Calculated properties

1. Al(CH₃)₂(a) + MoO₂Cl₂(a) → Al(CH₃)₂Cl(a) + MoO₂Cl(a) on a Mo(111) surface: rev-vdW-DF2 Mo-Cl separation at the saddle point for the dissociating bond 2.50 Å, length of the forming Al-Cl bond in the transition state 3.21 Å, magnitude of the TS imaginary frequency with the slab atoms held fixed 66 1/cm, Q_ads^TS (Bader, net) -2.15 e, ZPE correction to the forward barrier 0.01 eV
2. Mo(NH₃)Cl* → Mo(NH₃)* + Cl* on the Mo/N-terminated β-Mo₂N(001) surface: rev-vdW-DF2 Mo-Cl separation at the saddle point for the dissociating bond 3.24 Å, magnitude of the TS imaginary frequency with the slab atoms held fixed 45 1/cm, Q_ads^TS (Bader, net) -0.33 e, ZPE correction to the forward barrier -0.01 eV
3. dissociation of adsorbed MoOCl₂ into adsorbed MoOCl and Cl on Mo/Si-terminated tetragonal MoSi₂(110): rev-vdW-DF2 (remark: the saddle has no imaginary mode on a rigid slab) Mo-Cl separation at the saddle point for the dissociating bond 3.31 Å, Q_ads^TS (Bader, net) -1.25 e, ZPE correction to the forward barrier -0.02 eV
4. dissociation of adsorbed MoCl₂ into MoCl* and Cl* on Si-terminated Mo₃Si(110): rev-vdW-DF2 Mo-Cl separation at the saddle point for the dissociating bond 4.00 Å, magnitude of the TS imaginary frequency with the slab atoms held fixed 58 1/cm, Q_ads^TS (Bader, net) -0.48 e, ZPE correction to the forward barrier -0.01 eV